PBEsol gives the barium manganese sulfide BaMnS3 (space group P6_3/mmc) an E_f of -1.26 eV/atom.
rSCAN predicts that ordered Hf0.6Zr0.4O2 (space group I4/mmm) has an E_f of -3.83 eV/atom.
WC gives the hafnium tin oxide HfSnO4 (space group Pnc2) (remark: doubtful: it includes the strain energy of another functional's geometry) an E_f of -2.62 eV/atom.
SevenNet-0 (machine-learned potential) predicts that In2Ga2P2SbAs (space group Pmm2) has an E_f of -0.22 eV/atom.
PBEsol gives the cesium lithium bismuth bromide Cs2LiBiBr6 (space group P4/mmm) an E_f of -1.43 eV/atom.
PET-MAD-S 1.6 (machine-learned potential) gives Ga4AsPSb2 (space group Pm) an E_f of -0.32 eV/atom.
r2SCAN gives YSc2InN4 (space group P4/mmm) (remark: doubtful: it includes the strain energy of another functional's geometry) an E_f of -1.51 eV/atom.
In experiments on SiC (P63mc), the formation enthalpy is -66.6 kJ/mol (4H). PBE predicts that 4H-carborundum has an E_f of -0.27 eV/atom.
vdW-DF-C09 gives Mg3CdO4 (space group C2/m) (remark: doubtful: it includes the strain energy of another functional's geometry) an E_f of -2.62 eV/atom.
LDA predicts that GaSb2P2As (space group P3m1) has an E_f of 0.15 eV/atom.
r2SCAN gives Ca3TiCAs2 (space group P-6m2) (remark: not the ground state; doubtful: it includes the strain energy of another functional's geometry) an E_f of -0.56 eV/atom.
PW91 gives ordered Ta0.5Nb0.5P (space group P-3m1) (remark: doubtful: it includes the strain energy of another functional's geometry) an E_f of -0.72 eV/atom.
SevenNet-0 (machine-learned potential) gives the tin palladium germanide Sn2Pd3Ge (space group R-3m) an E_f of -0.36 eV/atom.
PBE gives SbFeO3 (space group R3c) an E_f of -1.20 eV/atom.
r2SCAN predicts that intermetallic PtCu5 (space group P2/m) (remark: doubtful: it includes the strain energy of another functional's geometry) has an E_f of -0.08 eV/atom.
PET-OMat-S (machine-learned potential) gives the sodium lithium copper telluride NaLiCu2Te2 (space group P-3m1) an E_f of -0.51 eV/atom.
r2SCAN gives B19 WIr an E_f of -0.29 eV/atom.
SCAN gives Si3N2O3 (space group Cmc2_1) (remark: doubtful: it includes the strain energy of another functional's geometry) an E_f of -1.95 eV/atom.
MACE-MPA-0 (machine-learned potential) predicts that TiSnSi2O8 (space group Immm) has an E_f of -2.54 eV/atom.
MACE-MPA-0 (machine-learned potential) predicts that CsNdTe2 (space group R-3m) has an E_f of -1.45 eV/atom.
rev-vdW-DF2 gives the niobium tungsten selenide NbWSe4 (space group P-6m2) an E_f of -0.73 eV/atom.
WC gives Pd2Ni2GeSi3 (space group Pm) an E_f of -0.46 eV/atom.
PBE gives the samarium nickel gallium sulfide Sm3NiGaS7 (space group P6_3) an E_f of -1.77 eV/atom.
r2SCAN predicts that TiHfGe2Si2 (space group C2) has an E_f of -0.42 eV/atom.
PBE predicts that SrHCl (strontium hydride chloride) (space group P6_3/mmc) has an E_f of -1.55 eV/atom.
SevenNet-l3i5 (machine-learned potential) gives the rubidium lanthanum hafnium oxide RbLaHf2O6 (space group P4/mmm) an E_f of -3.27 eV/atom.
PBE gives the zirconium tungsten nitride ZrWN2 (space group P-6m2) an E_f of -0.90 eV/atom.
PBEsol predicts that intermetallic Ru2CoSn (space group Pm-3m) has an E_f of 0.20 eV/atom.
MACE-MPA-0 (machine-learned potential) predicts that intermetallic Ti3Ta2Co4Cu (space group P4mm) (remark: doubtful: it relaxed to a cell whose proportions differ from the given one's by over 8%) has an E_f of -0.23 eV/atom.
MACE-MPA-0+D3(BJ) (machine-learned potential) gives Al7As4Sb3 (space group R3m) an E_f of -0.25 eV/atom.
MACE-MPA-0 (machine-learned potential) predicts that rhombohedral double perovskite Ba2LaIrO6 has an E_f of -2.45 eV/atom.
When ZnO (P63mc) is measured, the formation enthalpy is -350.46 kJ/mol (single crystal, 298.15 K, calorimetry). PBE gives rocksalt zinc monoxide (space group Fm-3m) an E_f of -1.29 eV/atom.